Q: What does r2SCAN+SOC give for a Ba5Mg4Ga(101) slab (No. 123) (d_slab = 8.1 Å) (remark: doubtful)?
A: The electronic DOS in a window of about ±0.2 eV centered on the Fermi energy is 1.112 states/eV per atom.

Task: estimate the DFT (PBEsol) result for the (10-11) surface of 4H-Ag (P63/mmc) (9.0 Å film).
Answer: electronic DOS in a window of about ±0.2 eV centered on the Fermi energy 0.305 states/eV per atom

Q: What does r2SCAN meta-GGA give for a (110) thin film of Ba3Zn2Ge4 (slab thickness of about 8 Å, surface indexed in the ordered cell)?
A: The electronic DOS in a window of about ±0.2 eV centered on the Fermi energy is 0.474 states/eV per atom.

Q: What does HISS give for a (010) thin film of Ba4Ag2N (thickness ≈ 12 Å, indices referred to the ordered cell, Sr substituted for the outermost Ba)?
A: The electronic DOS in a window of about ±0.2 eV centered on the Fermi energy is 0.699 states/eV per atom.

Q: What does BEEF-vdW give for a Pt5NiGeSi2(010) slab (No. 38) (d_slab = 5.8 Å)?
A: The electronic DOS in a window of about ±0.2 eV centered on the Fermi energy is 0.542 states/eV per atom.

Task: estimate the PBEsol+SOC result for a DyAgTe2(100) slab (No. 113) (d_slab = 3.5 Å).
Answer: electronic DOS in a window of about ±0.2 eV centered on the Fermi energy 1.569 states/eV per atom, largest on-site spin moment 4.415 Bohr magnetons and maximum absolute local orbital moment 2.941 Bohr magnetons

Task: estimate the DFT (PBEsol) result for a ZrV2B2(100) slab (No. 139) (d_slab = 8.5 Å).
Answer: electronic DOS in a window of about ±0.2 eV centered on the Fermi energy 0.797 states/eV per atom

Q: What does TM give for a CoNi4(110) slab (No. 87) (d_slab = 7.8 Å)?
A: The electronic DOS in a window of about ±0.2 eV centered on the Fermi energy is 1.245 states/eV per atom, the degree of spin polarisation around E_F is -71.90 % and the largest on-site spin moment is 1.825 Bohr magnetons.